Compound & Symmetry & Method & Electron effective mass m* [m₀] \\
\hline
Ba2TiSnO6 & P4/mmm & GGA-PBE & 0.67 \\
InGaN2 & P3m1 & r²SCAN & 0.08 \\